First-principles data

Ga2InN3 in P3m1, trigonal, neutral N_i center, 24-atom cell; DFT (LDA); calculated energy of the lowest unoccupied state relative to the highest occupied state 0.000 eV
InGa3SeS3 in P3m1, P substituting for Se, 1 in 4; PBE0+D3(BJ); calculated energy of the lowest unoccupied state relative to the highest occupied state 0.000 eV
WMoS3Te in P3m1, trigonal, neutral Te_Mo center, 24-atom cell; DFT (LDA); calculated energy of the lowest unoccupied state relative to the highest occupied state 0.000 eV
WMoS2Se2 in P-6m2, hexagonal, neutral V_W center, 24-atom cell; TPSS; calculated energy of the lowest unoccupied state relative to the highest occupied state 0.000 eV
rock-salt zinc(II) oxide, Au_Zn center, 1 in 16; DFT-PBEsol; calculated energy of the lowest unoccupied state relative to the highest occupied state 0.000 eV
Mg2ZnO3 in P-3m1, Au substituting for Zn, 1 in 4; hybrid DFT (HSE06); calculated energy of the lowest unoccupied state relative to the highest occupied state 1.870 eV; net spin magnetization integrated over the cell 1 μB; largest atomic spin magnetic moment 0.532 μB
CdZn3O4 in P3m1, trigonal, Al_Zn center (site 1 of 6), 16.7% Al; DFT (r2SCAN); calculated energy of the lowest unoccupied state relative to the highest occupied state 0.000 eV
In2GaAl2Sb5 in Cm, monoclinic, Ge_Al center (site 1 of 2), 1 in 6; DFT (r2SCAN); calculated energy of the lowest unoccupied state relative to the highest occupied state 0.000 eV
Pb2SnSe3 in P-1, triclinic, Tl_Sn center, 1 in 4; DFT (LDA); calculated energy of the lowest unoccupied state relative to the highest occupied state 0.000 eV
In5P3AsSb in Cm; PBEsol+D3(BJ); calculated energy of the lowest unoccupied state relative to the highest occupied state 0.000 eV
La3Sc2InN6 in P3m1, trigonal, neutral V_N center (site 1 of 6), 36-atom cell; DFT-PBE (remark: doubtful: the moment doesn't fit the electron count, so bands are partly filled on this k-mesh); calculated energy of the lowest unoccupied state relative to the highest occupied state 0.000 eV
SiGe in Cm, monoclinic, neutral V_Ge center (site 4 of 6), 36-atom cell; GFN1-xTB (tight binding); calculated energy of the lowest unoccupied state relative to the highest occupied state 0.000 eV
InSb3Se3Te3 in P1, neutral Se-on-Sb antisite (site 3 of 3), 30-atom cell; PBE+D3; calculated energy of the lowest unoccupied state relative to the highest occupied state 0.000 eV
CrSiTe3 in R-3, Ga substituting for Si, 1 in 6; PBE+rVV10L+U (remark: doubtful: the moment doesn't fit the electron count, so bands are partly filled on this k-mesh); calculated energy of the lowest unoccupied state relative to the highest occupied state 0.000 eV
W2S2SeTe in P3m1, trigonal, neutral V_W center (next to 3 S and 3 Se), 24-atom cell; revTPSS; calculated energy of the lowest unoccupied state relative to the highest occupied state 0.000 eV
SrMg2N2 in P-3m1, Sb substituting for Mg, 12.5% Sb; PBE+D3(BJ); calculated energy of the lowest unoccupied state relative to the highest occupied state 0.000 eV
ZnGeCSe in I2_12_12_1, orthorhombic; DFT-PBE; calculated energy of the lowest unoccupied state relative to the highest occupied state 0.069 eV
Ga2NAs in P3m1, trigonal, P_As center (site 1 of 2), 1 in 8; DFT (LDA); calculated energy of the lowest unoccupied state relative to the highest occupied state 0.000 eV
stannite-type CZGSe; DFT (LDA); calculated energy of the lowest unoccupied state relative to the highest occupied state 0.000 eV
hexagonal GeSb4Te7 in P-3m1, Sn substituting for Sb (site 2 of 2), 1 in 12; rev-vdW-DF2; calculated energy of the lowest unoccupied state relative to the highest occupied state 0.000 eV
SnSi2Ge3 in P3m1, trigonal, neutral Si_Sn center (site 1 of 2), 36-atom cell; LAK; calculated energy of the lowest unoccupied state relative to the highest occupied state 0.000 eV
In2GaAlSb4 in P1, triclinic; AM05; calculated energy of the lowest unoccupied state relative to the highest occupied state 0.055 eV
Ga5PAs2Sb2 in Imm2, orthorhombic; revTPSS; calculated energy of the lowest unoccupied state relative to the highest occupied state 0.101 eV
HgSnCO in R3m, neutral C vacancy, 64-atom cell; DFT-PBEsol; calculated energy of the lowest unoccupied state relative to the highest occupied state 0.186 eV